Calculations on a free-standing HfO2 slab (parent phase: antipolar orthorhombic Pbca, orientation: (010), cation layers: 6) (H2O adsorbed on both surfaces at 2 per 50 Å² each, indexed to lattice parameters 10.0, 5.2 and 5.0 Å) with r2SCAN+rVV10 (remark: not checked against measurements) yield a mean nearest-neighbor cation–anion distance in cation layer 1 from the surface (two-face average) of 2.105 Å, a mean nearest-neighbor cation–anion distance in cation layer 2 from the surface (two-face average) of 2.129 Å and a mean nearest-neighbor cation–anion distance in cation layer 3 from the surface (two-face average) of 2.132 Å.

With r2SCAN+rVV10, we obtain for a free-standing (011) film of 8 cation layers cut from polar orthorhombic (Pca21) ZrO2 (polar axis c, with 5 H2O taken up on each face per 38 Å² cell) (remark: not checked against measurements) a mean metal–ligand bond distance ⟨d⟩ in metal layer 1 numbered from the positive polar face of 2.134 Å, a mean metal–ligand bond distance ⟨d⟩ in metal layer 2 numbered from the positive polar face of 2.147 Å, a mean metal–ligand bond distance ⟨d⟩ in metal layer 3 numbered from the positive polar face of 2.135 Å, a mean metal–ligand bond distance ⟨d⟩ in metal layer 4 numbered from the positive polar face of 2.135 Å, a mean metal–ligand bond distance ⟨d⟩ in metal layer 5 numbered from the positive polar face of 2.131 Å and a mean metal–ligand bond distance ⟨d⟩ in metal layer 6 numbered from the positive polar face of 2.138 Å.